1. Mg on Ga's site with added H near the interface of amorphous SiO2 on amorphous InGaZnO4, 2.7 Å into the amorphous InGaZnO4 from interface 1: HSE (remark: one site in one model; this method missed its lab check) isotropic O-17 hyperfine coupling constant of the atom with the largest spin density, charge state +1 -53.8 MHz
2. interstitial O near the interface of amorphous Al2O3 on amorphous InGaZnO4, 1.5 Å into the amorphous InGaZnO4 from interface 2, bonded to 1 In + 2 O at charge +2, bonded to 1 Al + 1 Ga + 1 In + 1 Zn at charge -2: HSE (remark: one site in one model; its depth differs with its charge; this method missed its lab check) isotropic O-17 hyperfine coupling constant of the atom with the largest spin density, charge state -1 -41.7 MHz
3. near-interfacial O_i defect in an a-Al2O3/a-In3GaZn2O8 stack, 2.5 Å into the amorphous In3GaZn2O8 from interface 2, bonded to 1 Ga + 2 In + 1 Zn at charge +1, bonded to 3 In + 1 Zn at charge -2: HSE (remark: one site in one model; this method missed its lab check) isotropic O-17 hyperfine coupling constant of the atom with the largest spin density, charge state -1 -89.9 MHz
4. O vacancy decorated with 2 F atoms near the amorphous La2O3/amorphous HfO2 interface, in the amorphous HfO2, 0.5 Å away from interface 1: HSE (remark: one site in one model; its depth differs with its charge; this method missed its lab check) isotropic O-17 hyperfine coupling constant of the atom with the largest spin density, charge state +3 -42.1 MHz
5. substitutional nitrogen (N_O) with additional hydrogen near the a-HfO2/a-In2O3 heterointerface, in the amorphous In2O3, 2.3 Å away from interface 1: HSE (remark: one site in one model; the passivant doesn't stay bonded at the defect; this method missed its lab check) isotropic O-17 hyperfine coupling constant of the atom with the largest spin density, charge state +4 -37.6 MHz
6. interstitial O near the interface of monoclinic HfO2(001) on amorphous SiO2, 0.1 Å into the monoclinic HfO2 from interface 1, bonded to 1 O at charge +2, bonded to 2 Si at charge -2: HSE (remark: one site in one model; its depth differs with its charge; this method missed its lab check) isotropic O-17 hyperfine coupling constant of the atom with the largest spin density, charge state +1 -49.3 MHz